DFT results

- MFM capacitor at V = 0 (film: Pca21 HfO₂ (001), both electrodes: MoN (0001) with Mo termination), 8 cation planes thick, NiAs-type MoN strained to fit the film, abrupt single-domain model, polarization counted from cubic fluorite: RPBE on r²SCAN+rVV10 geometries (remark: not checked against measurements; the electrode is strained by up to 5.7%) E⊥ in the film (normal to the film plane, negative if opposing P) 2.4 MV/cm
- monoclinic HfO₂ [#14], Si_Hf–C_O, charge +3, spin 1/2, on the O site with 3 Hf at a mean 2.08 Å, about C1 symmetry, nucleus: Hf with 7 O at 2.02 to 2.32 Å, 3.35 Å from the atom with the most spin: HSE (remark: the isotropic part lacks core polarization) isotropic hyperfine coupling constant of ¹⁷⁷Hf 10.0 MHz, ¹⁷⁷Hf dipolar HFC A_dip (A∥ = A_iso + 2A_dip) 0.83 MHz
- a-InZnO (In:Zn = 1:5), Zn atom (bonded to 5 O; 3.52 Å from the defect) at an O vacancy (charge +2; the missing O was bonded to 3 In and 2 Zn; nearest metals In at 2.5 Å, In at 2.5 Å, Zn at 2.5 Å, In at 2.6 Å and Zn at 2.7 Å): r²SCAN (remark: not checked against measurements; a learned potential made the glass; without the cell's charged background, about 0.2 eV higher per unit of positive charge; with the core hole its sign may differ) Zn 1s BE shift (initial state only) vs. mean Zn BE of the defect-free film -0.69 eV, initial-state ΔBE(Zn 1s) vs. the same atom without the defect -0.27 eV
- the aqueous cleavage of the Zr-N bond of Zr(OH)3-NH2 (a cluster model of the oxidised surface of a nitride of Zr) by acid hydrolysis with H3O⁺, 3 further explicit waters, etchant at 1 mol/L, hydrolysis: r²SCAN-D4/SMD//B3LYP-D4 (remark: this method missed its lab check; the change with temperature is unreliable; the metal has fewer neighbors than in many solids, so may react far more easily than its film; the metal may hold too few waters; ωB97M-V's barriers on metals are below measured ones) log10 of the pseudo-first-order Eyring rate constant per bond in s⁻¹ at 80 °C and 1 mol/L etchant 5.5, log10 of the pseudo-first-order Eyring rate constant per bond in s⁻¹ at 160 °C and 1 mol/L etchant 6.9
- an extra F atom in amorphous Ti42Si8N50, in one cell, at the highest saddle of the easiest endless path, with nearby atoms Ti 2.01, Ti 2.03, Ti 2.07, N 2.30, Ti 2.49 Å away, without zero-point energy: RPBE on rescaled r²SCAN geometries (remark: not checked against measurements; a most stable site has a host atom moved to another place, and a lower one may have been missed; for H in metallic glasses such barriers are mostly above the measured ones; a learned potential made the glass) diffusion activation energy 2.09 eV
- lone Co adatom on an octahedrally coordinated (1T) HfS₂ monolayer, unreacted with the surface: rev-vdW-DF2 (remark: the same calculation in r2SCAN+rVV10 missed its lab check) E_bind vs. free atom (> 0 if bound) 3.99 eV
- h-BN-like GaN with 4.17% In substitution on the cation sublattice, layers constrained to be planar, stress-free, one quasi-random Ga46In2N48 cell: r²SCAN+rVV10 (remark: not checked against measurements) E − Ewz 483.2 meV per formula unit
- low-density a-InGaZnO₄ (ρ = 5.53 g/cm³), O atom (bonded to 1 In and 2 Ga at 1.86 to 2.13 Å), defect-free, quenched sample 3: r²SCAN (remark: such values missed their lab check; a learned potential made the glass) ¹⁷O quadrupole coupling C_Q (eQV_zz/h) 6.43 MHz, asymmetry parameter η of the electric field gradient tensor 0.20
- gaseous YBr2⁺, singlet, cation of: yttrium dibromide: ωB97X-D3(BJ) zero-point vibrational energy 0.044 eV
- the gas-phase reaction [AlHCl2]2 → 2 AlHCl2: ωB97M-V//PBE0-D3(BJ) (remark: not checked against measurements) Δ_dissH(298 K) 123.7 kJ mol⁻¹, Gibbs free energy of reaction at 298 K and 1 bar 72 kJ mol⁻¹, Gibbs free energy of reaction at 500 K and 1 bar 36 kJ mol⁻¹, Gibbs free energy of reaction at 700 K and 1 bar 1 kJ mol⁻¹
- SiO_ads → O_ads + Si_ads on the (321) surface of molybdenum: optB88-vdW//rev-vdW-DF2 (remark: not checked against measurements) reaction energy with each species adsorbed separately -0.43 eV
- H2S adsorbed on bare Ru(10-10), coverage 1.09 per nm², intact: r²SCAN+rVV10 (remark: at best metastable, as a reacted form is lower in r2SCAN+rVV10) slab deformation energy 0.04 eV, adsorbate contribution to the deformation energy 0.02 eV, adsorbate-surface interaction energy relative to the deformed fragments -1.69 eV, change in nonlocal dispersion energy on adsorption -0.25 eV, adsorption-induced change in zero-point energy 0.09 eV, harmonic wavenumber of the highest-frequency adsorbate mode 2485 1/cm
- bismuth-doped SiGe (F-43m) with a dopant concentration of 8.7×10²⁰ atoms/cm³ (3.7% of the germanium replaced), ordered alloy, periodic array of neutral dopants, at the undoped r2SCAN lattice, no spin-orbit coupling: HSE06 on r²SCAN geometries (remark: not checked against measurements) εF − εc 0.267 eV
- a shorted capacitor of wurtzite Al0.75Sc0.25N (0001) between B-ended TiB2(0001) electrodes, 8 cation planes thick, ordered alloy with zigzag chains of the rarer cation, AlB2-type TiB2 strained to fit the film, abrupt single-domain model: PBEsol with a finer k-mesh on r²SCAN+rVV10 geometries (remark: the same calculation in HSE06 missed its lab check; the electrode is strained by up to 6.8%) φBn at the interface where P points from the electrode into the film 1.14 eV, electron barrier Φe at the interface with positive bound polarization charge 2.33 eV, hole Schottky barrier height with polarization pointing away from the interface 2.62 eV, hole injection barrier at the electrode to which the polarization points 1.43 eV
- CoAl(110) slab with one Ti atom substituted at the Co site 0.2 Å below its Al/Co-terminated surface: rev-vdW-DF2 Ti height above the topmost atoms of the clean surface 0.18 Å, off-site relaxation distance of titanium 0.38 Å, shortest Ti–Al distance 2.61 Å, shortest Ti–Co distance 2.71 Å, Bader charge on Ti 0.87 e, largest atomic displacement in the host lattice 0.20 Å
- perovskite SrTiO3 with 1 Ca for Ti and 1 O vacancy in 4 formula units, lowest arrangement found, stress-free, space group Cm, pseudocubic axes a ≤ b ≤ c: r²SCAN+rVV10 (remark: not checked against measurements; the perovskite cell is partly reconstructed; an anion lies between two sites, so this means little; omits the quantum motion that keeps real SrTiO3 non-polar; includes local shifts around the defects) average polar displacement of Ti along a 0.177 Å, mean polar displacement Δ_Ti along b 0.015 Å, mean Ti polar displacement ⟨uc⟩ 0.189 Å
- product complex of the gas-phase reaction Si(CH3)2(N(CH3)2)2 + Si(O)(OSiH3)3 → Si(CH3)2(N(CH3)2)(N(CH2)(CH3)) + Si(OH)(OSiH3)3, doublet; second reactant: a molecular model of a non-bridging oxygen, which is an Si-O radical; surface modeled: silica: ωB97M-V//ωB97X-D3(BJ) (remark: not checked against measurements) enthalpy relative to the separated reactants at 298 K -171.9 kJ mol⁻¹
- bare Mo(110) versus amorphous Si3N4 with 4.3 NH2 and 4.3 NH per nm², initial uptake of MoCl5 after the inhibitor 1-hexyne (100 Pa; a full layer wherever it stays), precursor at 10 Pa: transition-state theory on rev-vdW-DF2//r²SCAN+rVV10 (no better than guessing on published processes) (remark: this method missed its lab check on sticking probabilities; first steps on ideal surfaces, not a film's selectivity; one patch of a glass that a learned potential made; the slab has a lower form; this approach missed its lab check on selectivity; uptake on Mo(110) may be too low; uptake on Si3N4 may be too high) base-10 logarithm of the uptake rate on Mo(110) relative to Si₃N₄ at 250 °C -33.5, base-10 logarithm of the uptake rate on Mo(110) relative to Si₃N₄ at 400 °C -26.6
- gas-phase C₂F₃⁺ production via e⁻ + CF₂CFCF₂ → C₂F₃⁺ + CF₂ + 2e⁻, parent molecule: pentafluoroallyl radical: PBE0-D3(BJ)//ωB97X-D3(BJ) (remark: not checked against measurements; a ground state's spin is unsure) 0 K thermochemical limit for the reaction 13.40 eV
- reaction CHClI₂(g) + e⁻ → CHClI⁻(g) + I(g): CCSD(T)//ωB97X-D3(BJ) (remark: not checked against measurements) 0 K thermochemical limit for the reaction 0.17 eV
- the gas-phase dissociative electron attachment e⁻ + TeO2F → TeOF⁻ + O: CCSD(T)//ωB97X-D3(BJ) (remark: not checked against measurements) 0 K thermochemical limit for the reaction 0.53 eV
- fluorinated (0001)-oriented alpha-phase Al₂O₃, fluorine areal density 10.2×10¹⁴ cm⁻², reaction Al* + 3 F* + HI(g) → Al vacancy + AlF2I(g) + HF(g) at a top Al atom (originally bonded to 3 F and 3 O), in a rebuilt form of the surface, 1.37 nm² cell: RPBE//r²SCAN+rVV10 (remark: r2SCAN+rVV10 missed its lab check on which materials etch; the starting site has a lower form; the surface has many rebuilt forms, and lower ones may exist) overall ΔE per removed atom 3.12 eV
- amorphous In-Ga-Zn oxide (In:Ga:Zn = 2:2:1), O atom (bonded to 2 In and 1 Ga at 1.87 to 2.15 Å), defect-free, quenched sample 2: r²SCAN (remark: such values missed their lab check; a learned potential made the glass) ¹⁷O quadrupole coupling C_Q (eQV_zz/h) 6.15 MHz, asymmetry parameter η of the electric field gradient tensor 0.78
- aqueous cleavage of the Hf-N bond of Hf(NH2)3-NHHf(NH2)3 (a cluster model of a nitrogen-rich nitride of Hf) by F⁻, 3 further explicit waters, etchant at 1 mol/L, a path on which the metal first binds the new group: LC-ωPBE-D3(BJ)/SMD//B3LYP-D4 (remark: this method missed its lab check; includes the metal's uptake of water; the metal may hold too few waters; forms with a further bridge, which can be much lower, were left out) G_rel of the reactant complex (RC) at 25 °C, with the infinitely separated reactants set to zero -264.4 kJ mol⁻¹, first transition-state free energy referenced to the reactants at infinite separation (hafnium–fluorine bond formation, 25 °C) -238.2 kJ mol⁻¹, Gibbs free energy of the intermediate (bond intact, new non-water ligand on the metal) relative to the separated reactants at 25 °C -295.2 kJ mol⁻¹, G(TS2) − G(separated reactants) for the Hf–N bond-breaking step at 25 °C -260.8 kJ mol⁻¹, Gibbs energy ΔG of the post-reactive complex relative to the reactants at infinite separation (25 °C) -291.2 kJ mol⁻¹